Calculated properties

Q: What does LAK ΔSCF on r²SCAN geometries give for an O atom (of a hydroxyl; neighbours Zn at 1.97 Å (which has 4 O), Zn at 2.09 Å (4 O), Zn at 2.22 Å (5 O); H at 0.993 Å; 0.99 Å from the defect) at interstitial H (charge +1; as a hydroxyl; nearest metals Zn at 2.3 Å, Zn at 2.4 Å, Zn at 2.5 Å, Zn at 2.5 Å and Zn at 2.8 Å) in amorphous In-Zn-O with In:Zn = 1:5 (remark: a learned potential made the glass; without the cell's charged background, about 0.2 eV higher per unit of positive charge)?
A: The ΔEB(O 1s) with respect to the pristine-film O average is 1.60 eV.

Q: What does r2SCAN meta-GGA give for W-site Si in amorphous Ta₄₀W₃₅Si₂₅ (mean over sites) (remark: not checked against measurements; a learned potential made the glass; only 1 site gave a value; sites were chosen for an easy hop of the host's atom)?
A: The E_bind to an adjacent W vacancy (> 0 for attraction) is 0.31 eV, the migration barrier into a neighboring W vacancy is 1.74 eV and the activation energy offset from tungsten self-diffusion by vacancy hopping (migration energy difference minus vacancy binding energy) is -1.35 eV.

Task: estimate the CCSD(T) with measured sublimation enthalpies result for the reaction Ir(hfac)(CO)2(g) + O2(g) → Ir(s) + CF3CHO(g) + 3/2 CF2O(g) + 7/2 CO(g) (hfac: hexafluoroacetylacetonate).
Answer: ΔrH(298 K) -1.83 eV

Task: estimate the r²SCAN ΔSCF result for a C_O-Y_Zr pair in m-zirconia (charge +3, on the O site with 3 Zr at 2.05 to 2.16 Å, atom: C with 2 O at 1.30 to 1.33 Å and 2 Zr at 2.45 to 2.62 Å, part of the defect) (remark: such values missed their lab check; less sure, as charge may have moved towards the hole).
Answer: C 1s core-level binding energy shift relative to interstitial C in charge state +4 -3.26 eV and final-state contribution to the C 1s core-level shift relative to interstitial C in charge state +4 -0.48 eV

Q: What does rev-vdW-DF2 give for the reaction cyclo[C(CH3)(SiCl)CHCHCHCH]* → cyclo[C(CH3)(Si)CHCHCHCH]* + Cl* on Si-terminated HfSi(210) (axes b < c < a) (remark: not checked against measurements)?
A: The reaction energy for separately adsorbed reactants and products is 0.07 eV.

Q: What does TASK on r²SCAN geometries give for Te-doped GaP (F-43m, 6.25% of P sites substituted, 1.5×10²¹ cm⁻³) (periodic array of neutral dopants, at the undoped r2SCAN lattice, no spin-orbit coupling) (remark: not checked against measurements)?
A: The rigid-band Fermi level above the CBM of the pristine host at the same electron density is 0.314 eV and the density of states at EF with the host bands unperturbed and EF shifted to give the same electron concentration is 9.7e+21 per eV per cm³.

Q: What does RPBE//r²SCAN+rVV10 give for the reaction O-SnCl3* + H2O → O-SnCl2(OH)* + HCl (co-reactant's ligand exchange; following O-H* + SnCl4 → O-SnCl3* + HCl; the grafted Sn is bonded to one O of the surface) on low-cristobalite SiO₂(101) carrying 4.9 single (Q³) SiOH groups per 100 Å² (1.63 nm² cell) (remark: not checked against measurements)?
A: The adsorption energy prior to reaction (negative values indicate binding) is -0.65 eV, the overall reaction energy ΔE (isolated reactants → isolated products) is 0.18 eV, the reaction energy ΔEr before product desorption, referenced to the separated reactants is 0.06 eV and the desorption energy of the gaseous byproduct is 0.12 eV.

Task: estimate the RPBE on rescaled rev-vdW-DF2 geometries result for one Nb atom filling a single Mo vacancy 1.1 Å beneath the Si-terminated (112) facet of tetragonal-phase MoSi₂ (remark: the same calculation in rev-vdW-DF2 missed its lab check on pure metals).
Answer: ΔE_sub (Nb from Nb(s), Mo to Mo(s)) 0.03 eV and energy of the impurity at this site relative to the same kind of site 5.0 Å deep (negative means more stable here) -0.24 eV

Q: What does r²SCAN+rVV10 give for a polar Pca2_1 Hf₀.₅Zr₀.₅O₂(001) slab between the (110) faces of two tungsten electrodes shorted together (8 cation planes thick, ordered alloy, bcc W strained to fit the film, abrupt single-domain model, polarization counted from cubic fluorite, with Sc in place of all the outermost cations and 1/2 O removed for each outermost cation at its top interface, polarized away from the top interface, planes counted from the interface that the polarization points away from) (remark: not checked against measurements)?
A: The average atoms-in-molecules (AIM) charge per cation in cation layer 7 is 2.67 e and the average atoms-in-molecules (AIM) charge per cation in cation layer 8 is 2.31 e.

Task: estimate the HSE06 hybrid DFT result for the point defect P_Se in triclinic ordered GeSe₀.₂₅S₀.₇₅ [P1̄, triclinic] (an ordered alloy) (remark: not checked against measurements).
Answer: highest stable defect charge state 0.00 e and lower limit of the stable charge states -1 e

Task: estimate the r²SCAN+rVV10 result for the reaction CoCp(CO)2 → Co(C5H5)(CO)* + CO* (dissociative adsorption) on adsorbate-free Pt(111) (1.07 nm² cell) (remark: a structure isn't fully relaxed).
Answer: transition-state interatomic distance of the Co–C bond broken in the reaction 2.58 Å and lower bound on the imaginary vibrational wavenumber of the transition state 130 cm⁻¹

Q: What does HSE06 on r²SCAN geometries give for cubic SrTiO3 (Pm-3m) with Sb on 6.25% of the Ti sites (1.0×10²¹ cm⁻³) (periodic array of neutral dopants, at the undoped r2SCAN lattice, no spin-orbit coupling) (remark: this method missed its lab check; forms that distort the whole host were lower)?
A: The calculated dopant-induced band-gap change ΔEg between host-derived band edges is 0.164 eV.

Q: What does r2SCAN meta-GGA give for the point defect Iᵢ in cubic rhodium aluminide [Pm3̄m, cubic] (most stable site, I next to 2 Al and 4 Rh, host Al displaced off the lattice sites) (remark: rough, from a coarse k-mesh)?
A: The Ω_rel is 43.4 Å3.

Q: What does r²SCAN+rVV10 give for the band of the skeletal bend at C bonded to O and three W (mixed with the W-C stretch of C bonded to O and three W; skeletal bend at W bonded to C, O and 10 W; one mode per cell) at the reacting site after the step Ru(dmbd)(CO)3 → Ru(dmbd)(CO)2* + CO* (dmbd = 2,3-dimethylbutadiene) on adsorbate-free W(110) (1.1 nm² cell) (remark: the product may have lower forms)?
A: The share of the assigned vibration in the band is 45 %.

Task: estimate the LAK on r²SCAN geometries result for an O atom (bonded to 2 In and 1 Ga at 1.85 to 2.14 Å) in amorphous 3:1:1 indium-gallium-zinc oxide (defect-free, quenched sample 5) (remark: such values missed their lab check; a learned potential made the glass).
Answer: ¹⁷O quadrupole coupling constant (C_Q) 4.83 MHz

Q: What does HSE06 hybrid DFT give for a La_Hf-Si_Hf pair in zircon-type hafnium silicate (charge -2, spin 1/2, about C1 symmetry, nucleus: O with 1 Si at 1.59 Å and 1 Hf at 2.09 Å, 2.66 Å from the atom with the most spin)?
A: The ¹⁷O hyperfine coupling (Axx + Ayy + Azz)/3 is -80.6 MHz, the anisotropic ¹⁷O hyperfine coupling constant b (A∥ = a + 2b) is -6.17 MHz, the ¹⁷O quadrupole coupling constant is -2.64 MHz, the EFG asymmetry parameter η is 0.44, the net spin within the atom's Voronoi cell is 0.061 electrons and the s contribution to the site's PAW-sphere spin magnetisation is 0.009 electrons.

Q: What does PBEsol on r²SCAN geometries give for the point defect Ni_Nb in tetragonal niobium trialuminide [I4/mmm, tetragonal] (remark: not checked against measurements)?
A: The heat of solution of nickel (references: bulk Ni and bulk Nb) is 1.34 eV.

Task: estimate the PBEsol on HSE06 geometries result for the point defect Re_Ga in monoclinic IGZO [P2/m, monoclinic] (Ga and Zn ordered in rows, charge +1, spin 3/2, about C1 symmetry, nucleus: O with 1 Re at 1.93 Å and 2 Zn at 1.98 to 2.07 Å, 1.93 Å from the atom with the most spin).
Answer: ¹⁷O hyperfine coupling (Axx + Ayy + Azz)/3 -10.6 MHz, anisotropic ¹⁷O hyperfine coupling constant b (A∥ = a + 2b) 4.46 MHz, ¹⁷O quadrupole coupling constant -4.02 MHz and net spin within the atom's Voronoi cell 0.153 electrons

Q: What does r2SCAN meta-GGA give for cubic ruthenium [Fm3̄m, cubic] (under a constant hydrostatic tension of 2 GPa, in shear on (111) along [11-2], other stresses relaxed, stress and strain counted from the hydrostatic state) (remark: past the first instability in r2SCAN)?
A: The strain enthalpy ΔH at shear strain γ = 10.5% is 69.2 meV/atom, the strain enthalpy ΔH at shear strain γ = 14% is 121.9 meV/atom, the strain enthalpy ΔH at shear strain γ = 17.5% is 185.0 meV/atom, the strain enthalpy ΔH at shear strain γ = 21% is 254.5 meV/atom and the strain enthalpy ΔH at shear strain γ = 24.5% is 324.6 meV/atom.

Task: estimate the LC-ωPBE-D3(BJ)/SMD//B3LYP-D4 result for Si(OSiH₃)(OH)F-OSiH₃ + NH₄⁺/F⁻ (aqueous Si–O cleavage, SiO₂ cluster model) (3 further explicit waters, etchant at 1 mol/L, its parts already together, associative path) (remark: this method missed its lab check).
Answer: Gibbs free energy of the reactant complex relative to the separated reactants at 25 °C 16.9 kJ/mol, free energy of intermediate 1 (adduct) at 25 °C with respect to the separated reactants 7.7 kJ/mol, ΔG of the second intermediate vs. separated reactants (adduct, 25 °C) 70.5 kJ/mol, relative Gibbs energy of TS3 (Si-O scission, 25 °C, separated reactants = 0) 74.2 kJ/mol and product-complex free energy at 25 °C, referenced to the free reactants 15.4 kJ/mol

Q: What does HSE06 at r²SCAN's lattice give for the point defect Cᵢ in cubic carbon [Fd3̄m, cubic] (charge -1, D2 but nearly D2d symmetry, local vibrational mode: the highest of 2, mainly a stretch of C-C)?
A: The harmonic wavenumber ν̃ is 1944 cm⁻¹.

Q: What does r2SCAN meta-GGA give for Zn substituting for Cu at the Σ5 (310)[001] symmetric tilt grain boundary in θ-CuAl2 (1.1 solute atoms per nm²) (remark: may include another fault beside the boundary; the solute's site lies off the boundary plane)?
A: The nearest-neighbour Zn–Cu spacing (minimum) is 2.33 Å, the nearest-neighbour Zn–Al spacing (minimum) is 2.49 Å, the Bader charge on the zinc solute is -1.29 e and the normal expansion relative to the clean grain boundary is 0.03 Å.

Task: estimate the HISS result for a S_O-V_O pair in baddeleyite-type hafnium oxide (on the O site with 3 Hf neighbours at a mean 2.08 Å and the O site with 3 Hf neighbours at a mean 2.08 Å, net spin 1 μB at charge -1 and 0 μB at charge -2) (remark: it has rearranged away from the named sites; one charge is never the lowest (negative U)).
Answer: configuration coordinate displacement ΔQ for the -1/-2 transition 3.26 amu^½ Å and peak atomic displacement for the -1/-2 charge-state pair 0.13 Å

Task: estimate the r2SCAN meta-GGA result for Ru-site Ag in amorphous Ru₅₀Zr₅₀ (mean over sites) (remark: not checked against measurements; a learned potential made the glass; sites were chosen for an easy hop of the host's atom).
Answer: E_bind to an adjacent Ru vacancy (> 0 for attraction) 0.00 eV and migration barrier into a neighboring Ru vacancy 0.71 eV